Computed values

HSE06 on r²SCAN geometries run on low-density non-crystalline InGaZnO4 (mass density 5.53 g/cm³), O atom (bonded to 2 Ga and 1 Zn; 3.23 Å from the defect) at an O vacancy (charge 0; the missing O was bonded to 1 In, 1 Ga and 2 Zn; nearest metals Ga at 1.6 Å, Zn at 1.8 Å, In at 2.2 Å, Zn at 2.6 Å and Ga at 3.5 Å) (remark: such values missed their lab check; a learned potential made the glass) finished: C_Q(¹⁷O) = 4.98 MHz
LAK on r²SCAN geometries run on amorphous In-Ga-Zn-O (In:Ga:Zn = 1:1:2), O atom (bonded to 1 In, 1 Ga and 1 Zn at 1.86 to 2.13 Å), melt-quench model no. 5, without defects (remark: such values missed their lab check; a learned potential made the glass) finished: C_Q(¹⁷O) = 4.11 MHz
LAK on r²SCAN geometries run on amorphous In-Ga-Zn oxide (In:Ga:Zn = 4:1:1), O atom (bonded to 3 In and 1 Zn; 3.21 Å from the defect) at interstitial H (charge -1; as H on metal; nearest metals In at 1.8 Å, In at 1.9 Å, Zn at 3.1 Å, In at 3.3 Å and Ga at 3.3 Å) (remark: such values missed their lab check; a learned potential made the glass; usually not the lowest form at this charge; the sign means little, as η is near 1) finished: C_Q(¹⁷O) = -1.87 MHz
r2SCAN run on amorphous In-Ga-Zn-O (In:Ga:Zn = 1:3:2), O atom (bonded to 2 Ga and 1 Zn; 3.30 Å from the defect) at interstitial H (charge -1; as a hydroxyl; nearest metals Ga at 2.4 Å, Ga at 2.4 Å, In at 2.6 Å, In at 2.6 Å and Ga at 3.0 Å) (remark: such values missed their lab check; a learned potential made the glass; it may ionize in a larger cell; metals trap two of the electrons, and in HSE06 such forms are almost never as stable as charge +1) finished: C_Q(¹⁷O) = 4.05 MHz, asymmetry ηQ of the quadrupole coupling tensor = 0.84
LAK on r²SCAN geometries run on amorphous In-Ga-Zn-O (In:Ga:Zn = 2:1:2), O atom (bonded to 1 In, 1 Ga and 2 Zn; 3.69 Å from the defect) at interstitial H (charge +1; as a hydroxyl; nearest metals In at 2.5 Å, In at 2.7 Å, In at 2.8 Å, Zn at 2.8 Å and In at 2.9 Å) (remark: such values missed their lab check; a learned potential made the glass; includes a lasting rearrangement of the glass) finished: C_Q(¹⁷O) = -3.63 MHz
HSE06 on r²SCAN geometries run on amorphous In-Ga-O with In:Ga = 1:5, O atom (bonded to 1 In and 2 Ga; 2.48 Å from the defect) at interstitial H (charge -1; as H on metal; nearest metals Ga at 1.7 Å, In at 2.3 Å, Ga at 2.5 Å, In at 2.8 Å and In at 3.1 Å) (remark: such values missed their lab check; a learned potential made the glass; usually not the lowest form at this charge) finished: C_Q(¹⁷O) = 5.48 MHz
HSE06 on r²SCAN geometries run on amorphous In-Ga-Zn-O (In:Ga:Zn = 3:1:2), O atom (bonded to 2 In and 1 Ga at 1.83 to 2.22 Å), melt-quench model no. 2, without defects (remark: such values missed their lab check; a learned potential made the glass) finished: C_Q(¹⁷O) = 4.81 MHz
LAK on r²SCAN geometries run on amorphous In-Ga-Zn-O (In:Ga:Zn = 2:1:1), O atom (bonded to 3 In and 1 Zn at 2.01 to 2.13 Å), melt-quench model no. 2, without defects (remark: such values missed their lab check; a learned potential made the glass) finished: C_Q(¹⁷O) = -1.36 MHz
HSE06 on r²SCAN geometries run on amorphous In-Zn-O with In:Zn = 2:1, O atom (bonded to 4 In; 3.64 Å from the defect) at an O vacancy holding one H (charge +1; as H on metal; the missing O was bonded to 3 In; nearest metals In at 2.0 Å, In at 2.1 Å, In at 2.8 Å, In at 3.3 Å and In at 3.7 Å) (remark: such values missed their lab check; a learned potential made the glass) finished: C_Q(¹⁷O) = -3.12 MHz
LAK on r²SCAN geometries run on amorphous In-Ga-O with In:Ga = 2:1, O atom (bonded to 1 In and 2 Ga; to 2 In and 2 Ga without the defect; 3.82 Å from the defect) at an O vacancy holding two H (charge +2; as one H on metal and a hydroxyl; the missing O was bonded to 4 In; nearest metals In at 2.1 Å, In at 2.2 Å, In at 2.3 Å, In at 2.6 Å and In at 3.6 Å) (remark: such values missed their lab check; a learned potential made the glass) finished: C_Q(¹⁷O) = 4.58 MHz
r2SCAN run on amorphous In-Ga-O with In:Ga = 1:1, O atom (bonded to 3 In and 1 Ga; 3.60 Å from the defect) at an O vacancy (charge 0; the missing O was bonded to 3 In; nearest metals In at 1.7 Å, In at 1.9 Å, In at 2.6 Å, Ga at 3.4 Å and Ga at 3.5 Å) (remark: such values missed their lab check; a learned potential made the glass) finished: C_Q(¹⁷O) = 1.92 MHz, asymmetry ηQ of the quadrupole coupling tensor = 0.13
r2SCAN run on amorphous In-Ga-Zn-O (In:Ga:Zn = 2:3:1), O atom (bonded to 1 In, 1 Ga and 1 Zn; 3.79 Å from the defect) at an O vacancy holding one H (charge -1; as H on metal; the missing O was bonded to 2 In, 1 Ga and 1 Zn; nearest metals In at 1.5 Å, In at 1.8 Å, In at 2.6 Å, In at 2.8 Å and Ga at 3.4 Å) (remark: such values missed their lab check; a learned potential made the glass; metals trap two of the electrons, and in HSE06 such forms are almost never as stable as charge +1) finished: C_Q(¹⁷O) = -4.77 MHz, asymmetry ηQ of the quadrupole coupling tensor = 0.22
HSE06 on r²SCAN geometries run on amorphous In-Ga-Zn oxide (In:Ga:Zn = 4:2:3), O atom (bonded to 1 In and 1 Ga; 2.94 Å from the defect) at an O vacancy (charge 0; the missing O was bonded to 2 In, 1 Ga and 1 Zn; nearest metals In at 1.7 Å, Zn at 1.9 Å, In at 2.5 Å, Ga at 2.6 Å and Zn at 3.5 Å) (remark: such values missed their lab check; a learned potential made the glass; it may ionize in a larger cell) finished: C_Q(¹⁷O) = 5.18 MHz
r²SCAN with semicore states run on amorphous In-Zn-O with In:Zn = 5:1, O atom (bonded to 3 In and 1 Zn at 2.01 to 2.27 Å), melt-quench model no. 1, without defects (remark: such values missed their lab check; a learned potential made the glass) finished: C_Q(¹⁷O) = -2.53 MHz
HSE06 on r²SCAN geometries run on amorphous In-Ga-Zn-O (In:Ga:Zn = 3:1:1), O atom (bonded to 2 In and 2 Zn at 1.96 to 2.18 Å), melt-quench model no. 4, without defects (remark: such values missed their lab check; a learned potential made the glass) finished: C_Q(¹⁷O) = 2.01 MHz
r2SCAN run on amorphous In-Zn-O with In:Zn = 1:1, O atom (bonded to 3 In; 3.77 Å from the defect) at an O vacancy (charge +2; the missing O was bonded to 4 In; nearest metals In at 2.3 Å, In at 2.3 Å, In at 2.3 Å, In at 2.5 Å and In at 3.3 Å) (remark: such values missed their lab check; a learned potential made the glass; the structure isn't a minimum in HSE06; includes a lasting rearrangement of the glass) finished: C_Q(¹⁷O) = 4.92 MHz, asymmetry ηQ of the quadrupole coupling tensor = 0.30
LAK on r²SCAN geometries run on amorphous Ga-Zn-O with Ga:Zn = 1:1, O atom (bonded to 3 Ga; 2.62 Å from the defect) at an O vacancy holding one H (charge +1; as H on metal; the missing O was bonded to 3 Ga; nearest metals Ga at 1.7 Å, Ga at 2.0 Å, Ga at 2.7 Å, Zn at 3.2 Å and Zn at 3.2 Å) (remark: such values missed their lab check; a learned potential made the glass) finished: C_Q(¹⁷O) = 5.75 MHz
HSE06 on r²SCAN geometries run on amorphous In-Ga-Zn-O (In:Ga:Zn = 2:2:1), O atom (bonded to 4 In; 3.04 Å from the defect) at interstitial H (charge -1; as H on metal; nearest metals Zn at 1.9 Å, In at 1.9 Å, In at 2.1 Å, In at 3.2 Å and In at 3.3 Å) (remark: such values missed their lab check; a learned potential made the glass; usually not the lowest form at this charge) finished: C_Q(¹⁷O) = 1.62 MHz
LAK on r²SCAN geometries run on amorphous In-Ga-Zn-O (In:Ga:Zn = 3:2:1), O atom (bonded to 1 In, 2 Ga and 1 Zn; 2.90 Å from the defect) at an O vacancy (charge +2; the missing O was bonded to 2 In, 1 Ga and 1 Zn; nearest metals Zn at 2.5 Å, In at 2.8 Å, Ga at 2.8 Å, In at 3.3 Å and In at 3.5 Å) (remark: such values missed their lab check; a learned potential made the glass; includes a lasting rearrangement of the glass) finished: C_Q(¹⁷O) = 0.90 MHz
LAK on r²SCAN geometries run on amorphous In-Ga-Zn-O (In:Ga:Zn = 5:1:6), O atom (bonded to 3 In and 1 Zn; 2.72 Å from the defect) at an O vacancy holding two H (charge 0; as two H on metals; the missing O was bonded to 1 In and 3 Zn; nearest metals Zn at 1.9 Å, Zn at 1.9 Å, In at 2.1 Å, Zn at 2.2 Å and In at 3.6 Å) (remark: such values missed their lab check; a learned potential made the glass) finished: C_Q(¹⁷O) = -1.39 MHz
r2SCAN run on amorphous In-Ga-Zn oxide (In:Ga:Zn = 1:2:1), O atom (bonded to 1 In and 3 Zn; 2.48 Å from the defect) at an O vacancy holding one H (charge -1; as H on metal; the missing O was bonded to 1 In, 1 Ga and 1 Zn; nearest metals Ga at 1.7 Å, In at 2.1 Å, Zn at 2.5 Å, Ga at 2.9 Å and Ga at 3.1 Å) (remark: such values missed their lab check; a learned potential made the glass; it may ionize in a larger cell; metals trap two of the electrons, and in HSE06 such forms are almost never as stable as charge +1) finished: C_Q(¹⁷O) = 2.12 MHz, asymmetry ηQ of the quadrupole coupling tensor = 0.72
HSE06 on r²SCAN geometries run on amorphous In-Ga-Zn-O (In:Ga:Zn = 5:1:3), O atom (bonded to 4 In; 2.81 Å from the defect) at interstitial H (charge -1; as H on metal; nearest metals In at 2.0 Å, In at 2.1 Å, In at 2.3 Å, Zn at 2.8 Å and Ga at 3.4 Å) (remark: such values missed their lab check; a learned potential made the glass; usually not the lowest form at this charge) finished: C_Q(¹⁷O) = -3.08 MHz
HSE06 on r²SCAN geometries run on amorphous Ga-Zn-O with Ga:Zn = 1:5, O atom (bonded to 1 Ga and 3 Zn; to 1 Ga and 2 Zn without the defect; 3.23 Å from the defect) at interstitial H (charge -1; as H on metal; nearest metals Zn at 1.6 Å, Zn at 2.7 Å, Zn at 2.8 Å, Zn at 3.0 Å and Zn at 3.2 Å) (remark: such values missed their lab check; a learned potential made the glass; usually not the lowest form at this charge; includes a lasting rearrangement of the glass; the sign means little, as η is near 1) finished: C_Q(¹⁷O) = -4.04 MHz
r2SCAN run on amorphous Ga-Zn-O with Ga:Zn = 5:1, O atom (bonded to 3 Ga; 3.44 Å from the defect) at an O vacancy holding one H (charge -1; as H on metal; the missing O was bonded to 3 Ga; nearest metals Ga at 1.6 Å, Ga at 1.8 Å, Ga at 2.1 Å, Ga at 3.4 Å and Ga at 3.4 Å) (remark: such values missed their lab check; a learned potential made the glass; metals trap two of the electrons, and in HSE06 such forms are almost never as stable as charge +1) finished: C_Q(¹⁷O) = 5.95 MHz, asymmetry ηQ of the quadrupole coupling tensor = 0.34